TiVGe4 in F222, -1.6% uniaxial strain along [100] by PBE → longest distance from Ti to its first shell of neighbours 2.862 Å, mean transverse strain 0.301 %
TiVGe2 in Pmm2 by PBE → longest distance from Ti to its first shell of neighbours 2.946 Å
AlCuTi2 in Pmmm by PBE → longest distance from Ti to its first shell of neighbours 2.909 Å
HfO4Ti in C2/m, +1.5% (001) biaxial strain by PBEsol → longest distance from Ti to its first shell of neighbours 2.033 Å, strain normal to the (001) plane -0.868 %
N2OTi2 in Cmc21 by PBEsol → longest distance from Ti to its first shell of neighbours 1.914 Å
Gd2N3Ti in Immm, -2% (100) biaxial strain by PBEsol → longest distance from Ti to its first shell of neighbours 2.311 Å, strain normal to the (100) plane 1.290 %
TiW in Cmmm, +1.5% uniaxial strain along [010] by PBEsol → longest distance from Ti to its first shell of neighbours 2.769 Å, mean transverse strain -0.537 %
Fe2TiO5 in Cmcm, -1.5% biaxial strain in the (100) plane by PBEsol → longest distance from Ti to its first shell of neighbours 2.043 Å, strain normal to the (100) plane 1.547 %
Co2NiSi2Ti in Pmc21, +1.5% uniaxial deformation along [100] by PBEsol → longest distance from Ti to its first shell of neighbours 2.708 Å, mean transverse strain -0.613 %
S4Se4Sn3Ti in Cm, +3% uniaxial deformation along [100] by r²SCAN → longest distance from Ti to its first shell of neighbours 2.695 Å, mean transverse strain -0.723 %
O5TiW in Pmm2 by r²SCAN → longest distance from Ti to its first shell of neighbours 1.802 Å
CaO5Ti2 in Pmmn, 10 GPa by PBE → longest distance from Ti to its first shell of neighbours 2.031 Å, change in volume -14.42 %
C54 Si2Ti, +2.4% (001) biaxial strain by PBEsol → longest distance from Ti to its first shell of neighbours 2.812 Å, strain normal to the (001) plane -0.560 %
O4TiV in Cmmm, -3% uniaxial deformation along [010] by PBE → longest distance from Ti to its first shell of neighbours 1.960 Å, mean transverse strain 0.485 %
brookite O2Ti, +3% (100) biaxial strain by PBE → longest distance from Ti to its first shell of neighbours 2.181 Å, strain normal to the (100) plane -2.752 %
HfTi3Si4 in Pmmm, +3% biaxial strain in the (010) plane by PBE → longest distance from Ti to its first shell of neighbours 2.904 Å, strain normal to the (010) plane -4.806 %
NiSi4Ti in P2/c, 10 GPa by PBEsol → longest distance from Ti to its first shell of neighbours 2.598 Å, change in volume -6.947 %
HfO6Sr2Ti in Pmm2, -2.4% (001) biaxial strain by PBEsol → longest distance from Ti to its first shell of neighbours 2.353 Å, strain normal to the (001) plane 2.820 %
Ba2TiSnO6 in Pmm2, +0.75% biaxial strain in the (001) plane by PBE → longest distance from Ti to its first shell of neighbours 2.071 Å, strain normal to the (001) plane -0.642 %
O6Pb2SnTi in Pmm2, -0.75% (001) biaxial strain by PBEsol → longest distance from Ti to its first shell of neighbours 2.013 Å, strain normal to the (001) plane 1.100 %
Si8Ti3W in Amm2 by PBE → longest distance from Ti to its first shell of neighbours 2.820 Å
Al4Mo3Ti3 in Amm2 by PBEsol → longest distance from Ti to its first shell of neighbours 3.345 Å
orthorhombic CaO3Ti in Pnma, -1% (001) biaxial strain by r²SCAN → longest distance from Ti to its first shell of neighbours 1.960 Å, strain normal to the (001) plane 0.768 %
Hf2S8SnTi in Cm, -1.5% (100) biaxial strain by PBE+D3(BJ) → longest distance from Ti to its first shell of neighbours 2.509 Å, strain normal to the (100) plane 0.776 %
HfN4TiZr2 in Pmm2, +3% (001) biaxial strain by r²SCAN → longest distance from Ti to its first shell of neighbours 2.320 Å, strain normal to the (001) plane -1.874 %
GeSiTi in F222, -3% uniaxial deformation along [001] by PBE → longest distance from Ti to its first shell of neighbours 2.873 Å, mean transverse strain 0.647 %
FeO4Ti in C222, -0.75% uniaxial deformation along [110] by PBEsol → longest distance from Ti to its first shell of neighbours 1.993 Å, mean transverse strain 0.320 %
HfN4Nb2Ti in P2/m, +0.5% uniaxial deformation along [001] by PBEsol → longest distance from Ti to its first shell of neighbours 2.141 Å, mean transverse strain -0.149 %
NbTi3Si2Ge2 in Pmmm, at 5 GPa by PBEsol → longest distance from Ti to its first shell of neighbours 2.916 Å, change in volume -3.389 %
TiNb2TaC4 in P2/m, -1.2% biaxial strain in the (100) plane by PBE → longest distance from Ti to its first shell of neighbours 2.193 Å, strain normal to the (100) plane 0.825 %
Ge3Si5Ti8 in Cm, 8 GPa by PBE → longest distance from Ti to its first shell of neighbours 3.245 Å, change in volume -5.388 %
KLaO6Ti2 in Pmm2, -2.4% uniaxial deformation along [001] by PBE → longest distance from Ti to its first shell of neighbours 2.029 Å, mean transverse strain 0.476 %